Calculated properties

According to r2SCAN+rVV10, InBi2Te in R-3m has a formation energy of 0.01 eV per atom.
According to PBEsol, Zr2B in P-3m1 has a density of 6.51 g/cm³ and a states at Fermi level of 0.82 per eV per atom.
At the r²SCAN level, BaCu2Sb2 in P4/nmm shows a root-mean-square Fermi velocity of 7.79 10⁵ m/s and a ratio of the middle to the lowest plasma frequency of 2.3.
At the r2SCAN, for the best-conducting or the mean polarisation level, AcBiTe in P4/nmm shows an energy of the lowest plasmon for the best-conducting or the mean polarisation of 2.05 eV.